DFT results

clean TiN(100), Cl atom (in Cl3Si; bonded to Si, and to Ti of the surface; one of 2 alike) of the adsorbed product of the step SiCl3* → SiCl2* + Cl* (earlier: Si2Cl6 dissociates at its bond to SiCl3; SiCl3 = trichlorosilyl), adsorbed at an areal density of 0.86/nm² | r2SCAN+rVV10 (remark: the program warned about the relaxation's electronic state; the product may have lower forms) | length of the Cl–Si bond 2.19 Å | distance from adsorbate Cl to the bonded surface Ti atom 2.70 Å | height relative to the topmost heavy atom of the surface before adsorption 2.6 Å
pristine palladium (111) substrate, Cl atom (in Cl3Si; bonded to Si; one of 2 alike) of reacted Si2Cl6 (split into Cl3Si (on Pd), 2 × Cl (on Pd) and ClSi (on Pd)), adsorbed at an areal density of 0.95/nm² | r2SCAN+rVV10 (remark: other products may be lower) | length of the Cl–Si bond 2.10 Å | height relative to the topmost heavy atom of the surface before adsorption 3.0 Å
wurtzite ZnO(10-10) fluorinated to 11.9 F/nm², Cl atom (bonded to Si, and to Zn of the surface) of intact adsorbed SiMe3Cl, adsorbed at an areal density of 0.75/nm² | r2SCAN+rVV10 (remark: the surface is metastable, as it has a lower form; at best metastable, as a reacted form is lower; a bond of the surface opens) | length of the Cl–Si bond 2.17 Å | distance from adsorbate Cl to the bonded surface Zn atom 2.38 Å | height relative to the topmost heavy atom of the surface before adsorption 2.1 Å